[hybrid DFT (HSE06)] CsAcSeTe in R3m: a-axis lattice constant = 4.751 Å, unit cell dimension c = 26.06 Å, theoretical density = 5.538 g/cc, average nearest-neighbor distance ⟨d_NN⟩ = 3.352 Å, shortest Te nearest-neighbour distance = 3.338 Å, maximum distance from Te to its first-shell neighbors = 3.338 Å
[r²SCAN-L] CaScTeSe in R3m, in the unit cell of CaYTeSe: computed energy band gap = 0.00 eV
[rigid-ion Morse (force field)] Ca3SrO4 in Cmmm: B_0 = 106 GPa
[MS1] Hf₂SnS₂Se₄ in P3m1: average electron effective mass = 0.45 m_e